First-principles data

LDA predicts that orthorhombic BaIn₂ (Imma, No. 74) (compare: elements) has a DFT-LDA atomic volume of 29.89 A^3/atom and an energy of formation ΔEf (DFT-LDA) of -0.586 eV/atom.